According to ωB97M-V//ωB97X-D3(BJ), the gas-phase fragmentation of WF5Cl⁺ to Cl⁺ and neutral WF5 (remark: not checked against measurements) has a 0 K dissociation energy of 4.49 eV.

At the ωB97M-V//ωB97X-D3(BJ) level, the gas-phase fragmentation of (CF3)2CHOH⁺ to H⁺ and neutral CF3CH(O)CF3 (parent molecule: hexafluoroisopropanol) (remark: not checked against measurements) shows a 0 K dissociation energy of 6.75 eV.

According to ωB97M-V//ωB97X-D3(BJ), the gas-phase dissociation InH(OtBu)⁻ → InH + OtBu⁻ (remark: not checked against measurements) has a 0 K dissociation energy of 1.99 eV.

According to ωB97M-V//ωB97X-D3(BJ), gas-phase fragmentation of the SiBr4⁻ anion to SiBr3⁻ and atomic bromine (remark: not checked against measurements) has a 0 K dissociation energy of 1.74 eV.